{"compound": "α-quartz silica", "space_group": "P3₂21", "system": "(Mg_Si–Ga_Si) defect complex", "method": "HSE06", "binding energy (positive if they attract) (Ga_Si(-1) + Mg_Si(-1) → Ga_Si–Mg_Si(-2)) [eV]": -0.19}
{"compound": "beta-Si3N4", "space_group": "P63/m", "system": "C on Si's site next to interstitial O", "method": "PBE0", "remark": "C_Si–O_i(-4) can rearrange into a lower defect; some electrons of C_Si–O_i(-4) may be the host's own; C_Si–O_i(-4) may not be converged; C_Si–O_i can rearrange into a lower defect; the host may rearrange around O_i(-2)", "binding energy (positive if they attract) (C_Si(-2) + O_i(-2) → C_Si–O_i(-4)) [eV]": -0.86}
{"compound": "hexagonal gallium nitride", "system": "(Si_Ga–As_N) defect complex", "method": "HSE06", "binding energy (positive if they attract) (Fermi level at the valence band's top) [eV]": -0.46, "binding energy (positive if they attract) (Fermi level at mid-gap) [eV]": -0.06, "binding energy (positive if they attract) (Fermi level at the conduction band's bottom) [eV]": -0.06, "binding energy (positive if they attract) (between neutral defects) [eV]": -0.06}
{"compound": "hexagonal lanthanum oxide", "space_group": "P3̄m1", "system": "(V_La–N_O) defect complex", "method": "HSE06", "remark": "the host may rearrange around N_O–v_La(0)", "binding energy (positive if they attract) (Fermi level at mid-gap) [eV]": -0.13}
{"compound": "m-hafnium oxide", "system": "(Lu_Hf–Ca_Hf) defect complex", "method": "HSE06", "remark": "the host may rearrange around Ca_Hf–Lu_Hf(+2); the host may rearrange around Ca_Hf(0)", "binding energy (positive if they attract) (Ca_Hf(0) + Lu_Hf(+1) + h⁺ → Ca_Hf–Lu_Hf(+2)) [eV]": 1.02}
{"compound": "diamond cubic Si", "space_group": "Fd-3m", "system": "Au on Si's site next to interstitial C", "method": "HSE06", "remark": "Au_Si–C_i(+1) can rearrange into a lower defect; Au_Si–C_i can rearrange into a lower defect", "binding energy (positive if they attract) (Au_Si(0) + C_i(+1) → Au_Si–C_i(+1)) [eV]": 1.30}
{"compound": "3C-silicon carbide", "system": "(P_Si–O_C) defect complex", "method": "HSE06", "binding energy (positive if they attract) (Fermi level at the valence band's top) [eV]": -1.69, "binding energy (positive if they attract) (Fermi level at mid-gap) [eV]": -0.80, "binding energy (positive if they attract) (Fermi level at the conduction band's bottom) [eV]": 1.07, "binding energy (positive if they attract) (between neutral defects) [eV]": 1.07}
{"compound": "monoclinic ZrO2", "space_group": "P21/c", "system": "Si on Zr's site next to Y on Zr's site", "method": "HSE06", "remark": "some electrons of Si_Zr–Y_Zr(-3) may be the host's own; some electrons of Si_Zr(-2) may be the host's own", "binding energy (positive if they attract) (Fermi level at the conduction band's bottom) [eV]": -0.13}
{"compound": "α-alumina", "space_group": "R3̄c", "system": "(Zn_Al–Cl_O) defect complex", "method": "HSE06", "binding energy (positive if they attract) (Cl_O(+1) + Zn_Al(+1) → Cl_O–Zn_Al(+2)) [eV]": 0.76, "binding energy (positive if they attract) (Cl_O(+1) + Zn_Al(0) → Cl_O–Zn_Al(+1)) [eV]": 0.79, "binding energy (positive if they attract) (Cl_O(+1) + Zn_Al(-1) → Cl_O–Zn_Al(0)) [eV]": 1.01}
{"compound": "β-Ga2O3", "space_group": "C2/m", "system": "Be on Ga's site next to Zn on Ga's site", "method": "HSE06", "binding energy (positive if they attract) (Be_Ga(0) + Zn_Ga(0) → Be_Ga–Zn_Ga(0)) [eV]": 0.74, "binding energy (positive if they attract) (Be_Ga(0) + Zn_Ga(-1) → Be_Ga–Zn_Ga(-1)) [eV]": 0.30, "binding energy (positive if they attract) (Be_Ga(-1) + Zn_Ga(-1) → Be_Ga–Zn_Ga(-2)) [eV]": -0.33}
{"compound": "gallium antimonide-I", "system": "(V_Sb–Ga_Sb) defect complex", "method": "r²SCAN", "remark": "Ga_Sb–v_Sb can rearrange into a lower defect; v_Sb can rearrange into a lower defect", "binding energy (positive if they attract) (Ga_Sb(-2) + v_Sb(+1) → Ga_Sb–v_Sb(-1)) [eV]": 0.63}
{"compound": "wurtzite ZnO", "space_group": "P63mc", "system": "S on O's site next to interstitial Li", "method": "HSE06", "binding energy (positive if they attract) (S_O(0) + Li_i(+1) → S_O–Li_i(+1)) [eV]": 0.14}
{"compound": "wurtzite aluminum nitride", "space_group": "P6₃mc", "system": "(Zr_Al–B_Al) defect complex", "method": "r²SCAN", "binding energy (positive if they attract) (B_Al(+1) + Zr_Al(+1) → B_Al–Zr_Al(+2)) [eV]": -0.10, "binding energy (positive if they attract) (B_Al(0) + Zr_Al(+1) → B_Al–Zr_Al(+1)) [eV]": 0.18, "binding energy (positive if they attract) (B_Al(0) + Zr_Al(0) → B_Al–Zr_Al(0)) [eV]": 0.50, "binding energy (positive if they attract) (B_Al(0) + Zr_Al(-1) → B_Al–Zr_Al(-1)) [eV]": 0.75}
{"compound": "HfZrO₄ (HZO)", "space_group": "Pc", "system": "(Y_Hf–Ta_Hf) defect complex, ordered arrangement of the alloy atoms", "method": "PBE0", "binding energy (positive if they attract) (Ta_Hf(+1) + Y_Hf(0) → Ta_Hf–Y_Hf(+1)) [eV]": 0.05, "binding energy (positive if they attract) (Ta_Hf(+1) + Y_Hf(-1) → Ta_Hf–Y_Hf(0)) [eV]": 0.23, "binding energy (positive if they attract) (Ta_Hf(0) + Y_Hf(-1) → Ta_Hf–Y_Hf(-1)) [eV]": 0.05}
{"compound": "zircon-type hafnium silicate", "system": "(Hᵢ–V_O) defect complex", "method": "r²SCAN", "binding energy (positive if they attract) (v_O(+2) + H_i(+1) → v_O–H_i(+3)) [eV]": -0.14, "binding energy (positive if they attract) (v_O(0) + H_i(-1) → v_O–H_i(-1)) [eV]": 0.46, "binding energy (positive if they attract) (v_O(-1) + H_i(-1) → v_O–H_i(-2)) [eV]": 0.82, "binding energy (positive if they attract) (v_O(-2) + H_i(-1) → v_O–H_i(-3)) [eV]": 0.63}
{"compound": "cubic diamond (carbon)", "system": "(Si_C–N_C) defect complex", "method": "HSE06", "binding energy (positive if they attract) (Fermi level at the valence band's top) [eV]": 1.25, "binding energy (positive if they attract) (Fermi level at mid-gap) [eV]": 1.25, "binding energy (positive if they attract) (Fermi level at the conduction band's bottom) [eV]": 1.69, "binding energy (positive if they attract) (between neutral defects) [eV]": 1.27}